Task: estimate the ωB97M-V//r2SCAN+rVV10 with a CCSD(T) cluster correction result for the reaction O-Mg(C5H5)* + H2O + H2O → O-Mg(OH)* + CpH + H2O (co-reactant's ligand exchange; following O-H* + MgCp2 → O-Mg(C5H5)* + CpH; the grafted Mg is bonded to one O and one OH of the surface) on hydroxylated α-cristobalite SiO₂(101) with 4.9 single silanols per nm² (in-plane supercell area 1.63 nm²) (remark: r2SCAN+rVV10 missed its lab check on barriers).
Answer: E_a from the adsorbed state 1.42 eV, transition-state energy relative to the separated reactants -0.44 eV, reverse reaction barrier relative to the adsorbed product state 1.16 eV and effective energy barrier including the desorption step (largest climb from any state to any later state) 1.75 eV